First-principles data

compound & symmetry & functional & result \\
\hline
monoclinic K3YbP2O8 & C2/m, no. 12 & r²SCAN & Yb local moment 0.93 μB \\
tetragonal Mn3Cr & P-4m2, no. 115 & r²SCAN & Cr local moment -3.23 μB \\
CoNi6Pt5 & Immm & r²SCAN & Co local moment 2.15 μB \\
VCo3In2 & P4/mmm & r²SCAN & V local moment 0.22 μB \\